Simulation summary

| crystal | space group | case | method | remark | result |
|---|---|---|---|---|---|
| Ag3Au3Cu | Imm2 | - | EAM (force field) | - | bulk modulus B 143 GPa |
| Zn2AuY4Mg | No. 166 | - | DFT-PBEsol | - | density of states within about 0.4 eV of the Fermi energy 0.837 states/eV per atom |
| BiAlTe3 | P21/m | - | DFT-r2SCAN | - | effective mass of electrons 0.24 m0 |
| SiGe | No. 5 | substitutional Sn on the Ge site (site 2 of 3), 1/15 substitution | DFT (LDA) | doubtful: it includes the strain energy of another functional's geometry | ΔE_sub 0.3 eV |
| ZnZrY | No. 63 | neutral interstitial Zr, calculated in a cell of 36 atoms | DFT-HSE06 | - | density of states within about 0.4 eV of the Fermi energy 0.663 states/eV per atom |
| (10-10)-oriented AlCu5 surface | No. 189 | thickness t = 3.8 Å | DFT-r2SCAN | - | surface formation energy 1.8 J/m2 |
| BiYSb4O8BrCl | No. 107 | - | TPSS | - | effective mass of electrons 0.27 m0 |
| Al7Ag2Mg3 | No. 166 | substitutional Si on the Al site (7-fold site), 1/28 substitution | DFT-r2SCAN | doubtful: the cells may differ in a second way, such as a distortion that only some of them made, so their differences needn't come from the stated change | ΔE_sub 0.3 eV |
| VMo3Se4Te4 | No. 156 | - | rVV10 | doubtful: the moment doesn't fit the electron count, so bands are partly filled on this k-mesh | density of states within about 0.4 eV of the Fermi energy 0.223 states/eV per atom; DOS spin polarization near EF -16.29 %; largest atomic spin magnetic moment 0.865 μ_B |
| Cu4Ti | No. 62 | - | EAM (force field) | - | atomic volume 13 Å³ per atom |
| CdI2-type CaI2 | P-3m1 | sheet, 2 layers | MGGAC | - | E_vac − E_CBM 2.6 eV |
| Cu4CaAs2 | No. 136 | - | DFT-HSE06 | doubtful: it includes the strain energy of another functional's geometry | ΔHf -0.5 eV/atom |
| L10 AuCu | P4/mmm | V substituting for Cu, 1 in 16 | DFT-PBEsol | - | ΔE_sub 0.6 eV |
| Rh2NbTa5 | No. 115 | substitutional W on the Nb site, 1/4 substitution | HISS | - | density of states within about 0.4 eV of the Fermi energy 0.471 states/eV per atom |
| ZnScMg2 | No. 139 | - | DFT (LDA) | - | density of states within about 0.2 eV of the Fermi energy 0.459 states/eV per atom |
| PtSn2TiSe8 | No. 1 | neutral Se vacancy (site 3 of 8), calculated in a cell of 24 atoms | vdW-DF2 | - | density of states within about 0.4 eV of the Fermi energy 0.319 states/eV per atom |